1. MgZr₃C₂ (P6₃/mmc, no. 194), neutral V(Mg) center, 36-atom cell: r²SCAN+D3(BJ) density of states within about 0.4 eV of the Fermi level 0.495 states/eV per atom
2. La2Ni4GeSi3 (P-4m2), neutral Ni vacancy (site 1 of 3), 30-atom cell: DFT (r2SCAN) density of states within about 0.4 eV of the Fermi level 0.567 states/eV per atom
3. Fe₆In₂B (P-62m, no. 189): DFT-LDA density of states within about 0.4 eV of the Fermi level 0.888 states/eV per atom, spin polarisation near the Fermi level -42.07 %, largest spin moment on one atom 2.253 μB, magnetocrystalline anisotropy (positive for an easy axis) -0.053 meV/atom, magnetocrystalline anisotropy per volume (positive for an easy axis) -0.684 MJ/m³, orbital moment of the most magnetic element 0.057 μB
4. HfPt₄Se₉Te (P3m1, no. 156), neutral Te(Se) center (site 4 of 9), 45-atom cell: BEEF-vdW density of states within about 0.4 eV of the Fermi level 0.261 states/eV per atom
5. 6R-TaSe2 (R3m), W substituting for Ta (site 1 of 2), 1 in 8: rVV10 density of states within about 0.4 eV of the Fermi level 0.599 states/eV per atom
6. TiTaC₂ (R-3m, no. 166), Mn(Ta) center (site 1 of 2), 8.33% Mn: DFT (r2SCAN) density of states within about 0.4 eV of the Fermi level 0.274 states/eV per atom, spin polarisation near the Fermi level 6.14 %, net spin moment of the cell 2.704 μB, largest spin moment on one atom 2.776 μB
7. Sn₂Ge₃ (C2, no. 5): HSE12s density of states within about 0.4 eV of the Fermi level 0.019 states/eV per atom
8. Zr3Zn3N (Fd-3m), Al substituting for Zn (12-fold site), 1 in 12: rVV10 density of states within about 0.4 eV of the Fermi level 0.654 states/eV per atom
9. Ba₅Au₂Ga (Fmmm, no. 69), Cu(Au) center, 1 in 8: DFT (r2SCAN) density of states within about 0.4 eV of the Fermi level 0.972 states/eV per atom
10. Au₂Cu₃InSn₆ (R-3, no. 148), neutral V(Cu) center (next to 1 Au, 1 In and 6 Sn), 24-atom cell: DFT (r2SCAN) density of states within about 0.4 eV of the Fermi level 0.377 states/eV per atom
11. Au₄Al (I4/m, no. 87), neutral Hᵢ center, 25-atom cell: HISS density of states within about 0.4 eV of the Fermi level 0.211 states/eV per atom
12. Nb₅MoSn₂ (P-4m2, no. 115), Nb-site vanadium (site 1 of 2), 10% V: BEEF-vdW density of states within about 0.4 eV of the Fermi level 1.074 states/eV per atom